Calculated properties

amorphous InGaZnO4 with an amorphous SiO2 overlayer (model #2), added Cl atom (bonded to 1 Si at 2.12 Å and 1 In at 2.55 Å with an angle of 107°; 0.4 Å into the amorphous SiO2 from the interface) at an O vacancy with added Cl (charge +1; 0.4 Å into the amorphous SiO2 from the interface) in a stack; HSE (remark: one small model of the interface; includes a wider rearrangement of the stack); chlorine partial atomic charge (IAO scheme, ground state) -0.17 e